First-principles data

| crystal | space group | system | functional | remark | result |
|---|---|---|---|---|---|
| a Si dangling bond (backed by three Si) near the interface of HfO2/SiO2 on Si(001) (model 2) | - | 0.6 Å into the Si from interface 1, the upper (001) face of Si against SiO2, total charge 0, reaction: Si• + H2 → Si-H + H | LC-ωPBE | one path at one site in one model; the same calculation in HSE06 missed its lab check | forward reaction barrier 1.07 eV |
| gaseous GeF4(NCMe) | - | name: (acetonitrile)tetrafluorogermanium | binary-encounter-Bethe (BEB) theory on Hartree-Fock orbitals with an ωB97M-V threshold | not checked against measurements | total ionization cross section at an incident electron energy of 15 eV 0.193 Å²; total ionization cross section at an incident electron energy of 20 eV 1.44 Å²; total ionization cross section at an incident electron energy of 30 eV 5.16 Å²; total ionization cross section at an incident electron energy of 50 eV 9.17 Å²; total ionization cross section at an incident electron energy of 70 eV 10.8 Å²; total ionization cross section at an incident electron energy of 100 eV 11.4 Å² |
| amorphous indium zinc oxide with an atomic In:Zn ratio of 1:1 | - | O atom (bonded to 1 In and 3 Zn; 3.23 Å from the defect) at an O vacancy (charge +2; the missing O was bonded to 1 In and 3 Zn; nearest metals Zn at 2.3 Å, Zn at 2.3 Å, Zn at 2.5 Å, In at 2.5 Å and Zn at 3.0 Å) | r²SCAN | not checked against measurements; a learned potential made the glass; without the cell's charged background, about 0.2 eV higher per unit of positive charge; with the core hole its sign may differ | initial-state O 1s core-level binding energy shift relative to the O average in the defect-free film 0.01 eV; initial-state ΔBE(O 1s) vs. the same atom without the defect 0.16 eV |
| gaseous InCl3(AsH3) | - | name: (arsine)trichloroindium | PBE0-D3(BJ)//ωB97X-D3(BJ) | not checked against measurements | first vertical ionization energy 10.43 eV; vertical electron affinity EA_v 0.67 eV; adiabatic electron affinity for forming the anion as weakly bound fragments 1.97 eV; vertical detachment energy of the anion (weakly bound fragments) 3.45 eV |
| post-reaction complex of the silylation MoCl4 + Si2H6 → Mo(SiH3)Cl3 + SiH3Cl in the gas phase | - | spin triplet | PW6B95-D3(BJ)//ωB97X-D3(BJ) | not checked against measurements | enthalpy relative to the separated reactants at 298 K -15.7 kJ/mol |
| zinc-blende GeSi | F-43m | Ca on Ge's site, ordered model, charge -2, Ca relaxed off the site | HSE | from a small supercell, whose images affect the defect strongly | distance r(Ca–Si) to the 3 nearest Si atoms adjacent to Ca or to its site before relaxation 2.81 Å; longitudinal force constant between Ca and each of the 3 nearest Si atoms neighboring it or its starting site 4.8 eV/Å²; d(Ca–Si) for the 4th closest Si atom among the neighbours of Ca and of its initial site 2.86 Å; Ca–Si bond-stretching force constant (4th closest Si atom among the neighbours of Ca and of its original site) 4.2 eV/Å² |
| a-Si4O5N2 | - | reaction Si-O + H2O → Si-OH + H-O of one molecule with one Si-O bond, for one 1.64 Å Si–O bond selected for low transition-state energy, attacked Si coordinated by 3 O and 1 N, leaving O by 2 Si, Si–O–Si angle 94° | PBE0-D3(BJ) on r2SCAN+rVV10 geometries | the same calculation in r2SCAN+rVV10 missed its lab check on reaction energies; a learned potential made the glass | net reaction energy E_rxn (reference: molecule in vacuum and empty glass matrix, negative values favorable) -0.71 eV |
| Al(CH3)3Cl* dissociation to Al(CH3)3* + Cl* at the (111) surface of copper | - | - | RPBE//rev-vdW-DF2 | this method puts whole depositions too far uphill | surface reaction energy ΔE, each adsorbate in its own cell 0.09 eV |